DFT results

ordered Al0.5Ga0.5P (P-4m2) | PBE0 (remark: doubtful: it includes the strain energy of another functional's geometry) | enthalpy of mixing ΔH_mix from the F-43m end members AlP and GaP: 2.516 meV/atom
ordered Al0.25Ga0.75P (P-43m) | WC (remark: doubtful: it includes the strain energy of another functional's geometry) | enthalpy of mixing ΔH_mix from the F-43m end members AlP and GaP: 2.920 meV/atom